First-principles data

Q: What does HSEsol give for a (100) film of Pd8Au3 (about 8 Å thick ({510} on the underlying cubic axes))?
A: The average DOS within approximately ±0.2 eV of the Fermi level is 0.699 states/eV per atom.

Q: What does DFT-LDA give for a neutral Cu-on-In antisite in ScCu9In2 in C2/m (36-atom cell, from the pure elements) (remark: doubtful: it includes the strain energy of another functional's geometry)?
A: The E_form is 0.97 eV.